1. zinc-blende gallium arsenide (F-43m), defect pair of a Si atom occupying an As lattice site and a Zn atom occupying a Ga lattice site, charge -1, spin 1/2, about C3v symmetry, nucleus: Ga with 4 As at 2.45 to 2.46 Å, 6.18 Å from the atom with the most spin, mean of 3 alike: HSE06 net spin within the atom's Voronoi cell 0.015 electrons, s-projected spin magnetization within the atom's PAW sphere 0.002 electrons, atomic p spin population ρ$_{p}$ (PAW sphere) 0.011 electrons, atomic d spin population ρ$_{d}$ (PAW sphere) 0.003 electrons
2. sapphire (aluminum oxide), defect pair of a La atom occupying an Al lattice site and a Zr atom occupying an Al lattice site, charge 0, spin 1/2, about C3 symmetry, nucleus: Zr with 6 O at 2.08 to 2.13 Å, part of the defect and with the most spin: HSE06 net spin within the atom's Voronoi cell 0.616 electrons, s-projected spin magnetization within the atom's PAW sphere 0.055 electrons, atomic p spin population ρ$_{p}$ (PAW sphere) -0.003 electrons, atomic d spin population ρ$_{d}$ (PAW sphere) 0.476 electrons, atomic f spin population ρ$_{f}$ (PAW sphere) 0.001 electrons
3. cubic yttria (Ia-3), defect pair of a Ca atom occupying an Y lattice site and a Si atom occupying an Y lattice site, charge -1, spin 1/2, on the Y site with 6 O at a mean 2.28 Å and the Y site with 6 O at a mean 2.28 Å, about C1 symmetry, nucleus: Si with 4 O at 1.66 to 1.70 Å, part of the defect, 3.75 Å from the atom with the most spin: r²SCAN on HSE06 geometries (remark: this charge is never the stable one) net spin within the atom's Voronoi cell 0.005 electrons
4. 4H-silicon carbide, defect pair of a S atom occupying a C lattice site and a vanadium atom occupying a Si lattice site, 4H polytype, charge +2, spin 1/2, on the quasi-cubic site of C and the quasi-cubic site of Si, about Cs symmetry, nucleus: Si with 4 C at 1.87 to 1.90 Å, 3.19 Å from the atom with the most spin, mean of 2 alike: PBEsol on HSE06 geometries net spin within the atom's Voronoi cell 0.004 electrons
5. baddeleyite-type hafnia, Os atom occupying a Hf lattice site, charge -3, spin 1/2, about C1 symmetry, nucleus: Os with 4 O at 1.97 to 2.09 Å and 1 Hf at 2.62 Å, part of the defect and with the most spin: PBEsol on HSE06 geometries (remark: this charge is never the stable one) net spin within the atom's Voronoi cell 0.820 electrons
6. β-Ga2O3 (C2/m), Ca on Ga's site next to a vacancy of O, charge +3, spin 1, on the Ga site with 4 O at a mean 1.84 Å and the O site with 3 Ga at a mean 1.91 Å, about C1 symmetry, nucleus: Ga with 4 O at 1.82 to 1.86 Å, 3.38 Å from the atom with the most spin: PBEsol on HSE06 geometries net spin within the atom's Voronoi cell -0.001 electrons
7. ordered Hf$_{0.5}$Zr$_{0.5}$O$_{2}$ (Pc), defect pair of a F atom occupying an O lattice site and a La atom occupying a Zr lattice site, polar orthorhombic phase, Hf and Zr in alternate (001) planes, charge -1, spin 1/2, on the O site with 1 Hf and 2 Zr at a mean 2.11 Å, about C1 symmetry, nucleus: La with 7 O at 2.21 to 2.91 Å and 1 F at 2.45 Å, part of the defect, 4.02 Å from the atom with the most spin: HSE06 (remark: this charge is never the stable one) net spin within the atom's Voronoi cell 0.001 electrons
8. ZB indium phosphide, Si atom occupying a P lattice site, charge 0, spin 1/2, about Cs symmetry, nucleus: P with 4 In at 2.56 to 2.57 Å, 4.2 Å from the atom with the most spin, mean of 2 alike: r²SCAN on HSE06 geometries (remark: sensitive to the k-mesh) net spin within the atom's Voronoi cell 0.051 electrons
9. rutile (titanium dioxide), Pt atom occupying a Ti lattice site, charge -1, spin 1/2, about D2h symmetry, nucleus: Pt with 6 O at 2.02 to 2.08 Å, part of the defect and with the most spin: r²SCAN on HSE06 geometries net spin within the atom's Voronoi cell 0.375 electrons
10. c-silicon, defect pair of Se at a substitutional site and Zn at a substitutional site, charge +1, spin 1/2, about Cs symmetry, nucleus: Se with 3 Si at 2.44 to 2.45 Å and 1 Zn at 2.62 Å, part of the defect, 3.99 Å from the atom with the most spin: PBEsol on HSE06 geometries (remark: probably depends on the cell's size) net spin within the atom's Voronoi cell 0.006 electrons
11. cassiterite (tin dioxide), Pd atom occupying a Sn lattice site, charge +1, spin 1/2, about C2v symmetry, nucleus: Sn with 6 O at 2.06 to 2.13 Å, 4.84 Å from the atom with the most spin: r²SCAN on HSE06 geometries net spin within the atom's Voronoi cell 0.000 electrons
12. zinc-blende GaP (F-43m), Zn on Ga's site next to a vacancy of P, charge +1, spin 1/2, about C3v symmetry, nucleus: P with 4 Ga at 2.36 Å, 5.8 Å from the atom with the most spin, mean of 3 alike: r²SCAN on HSE06 geometries (remark: this charge is never the stable one) net spin within the atom's Voronoi cell 0.009 electrons
13. zinc-blende Si$_{0.5}$Ge$_{0.5}$, Ni atom occupying a Si lattice site, an ordered alloy, charge -2, spin 1, about C3v symmetry, nucleus: Ni with 4 Ge at 2.33 Å, part of the defect and with the most spin: DD-PBE0 on HSE06 geometries net spin within the atom's Voronoi cell 0.965 electrons
14. β-Si3N4 (P63/m), Pd on Si's site, charge 0, spin 1, about C1 symmetry, nucleus: Si with 4 N at 1.71 to 1.75 Å, 2.89 Å from the atom with the most spin: DD-PBE0 on HSE06 geometries (remark: the ground state is unsure) net spin within the atom's Voronoi cell 0.003 electrons
15. α-germanium, P–vacancy pair (E center), at the measured lattice, charge -2, spin 1/2, about Cs symmetry, nucleus: Ge with 3 Ge at 2.48 to 2.53 Å, with the most spin, mean of 2 alike: r²SCAN on HSE06 geometries (remark: probably depends on the cell's size; sensitive to the k-mesh) net spin within the atom's Voronoi cell 0.150 electrons
16. alpha-quartz germania, defect pair of an Al atom occupying a Ge lattice site and the O vacancy, charge 0, spin 1/2, about C1 symmetry, nucleus: O with 2 Ge at 1.74 to 1.78 Å, 1.78 Å from the atom with the most spin: r²SCAN on HSE06 geometries net spin within the atom's Voronoi cell 0.127 electrons
17. MgO (Fm-3m), N on O's site next to N on O's site, charge +1, spin 1/2, about D2h symmetry, nucleus: O with 6 Mg at 2.05 to 2.19 Å, 2.78 Å from the atom with the most spin, mean of 4 alike: r²SCAN on HSE06 geometries (remark: this charge is never the stable one) net spin within the atom's Voronoi cell 0.009 electrons
18. cubic diamond (carbon), Ge-vacancy complex, charge +1, spin 1/2, about C2h symmetry, nucleus: C with 4 C at 1.53 to 1.54 Å, 4.46 Å from the atom with the most spin, mean of 4 alike: r²SCAN on HSE06 geometries net spin within the atom's Voronoi cell 0.005 electrons
19. wurtzite gallium nitride (P6$_{3}$mc), defect pair of a Fe atom occupying a Ga lattice site and a Mg atom occupying a Ga lattice site, charge -1, spin 5/2, about Cs symmetry, nucleus: Mg with 4 N at 2.03 to 2.05 Å, part of the defect, 3.16 Å from the atom with the most spin: HSE06 net spin within the atom's Voronoi cell 0.008 electrons, s-projected spin magnetization within the atom's PAW sphere 0.001 electrons, atomic p spin population ρ$_{p}$ (PAW sphere) 0.002 electrons, atomic d spin population ρ$_{d}$ (PAW sphere) 0.001 electrons
20. hexagonal lanthana (P-3m1), Si atom occupying a La lattice site, charge 0, spin 1/2, about Cs symmetry, nucleus: La with 7 O at 2.35 to 2.74 Å, 8.64 Å from the atom with the most spin: HSE06 (remark: this charge is never the stable one; probably depends on the cell's size) net spin within the atom's Voronoi cell 0.003 electrons, atomic d spin population ρ$_{d}$ (PAW sphere) 0.001 electrons, atomic f spin population ρ$_{f}$ (PAW sphere) 0.001 electrons